[DFT (LDA)] SnGe₂O₆ (C2), +2% biaxial strain in the (010) plane (remark: doubtful: it relaxed to a cell whose proportions differ from the given one's by over 8%): electron effective mass m* = 0.36 m0
[LAK] BAl₇N₈ (P3m1): electron effective mass m* = 0.40 m0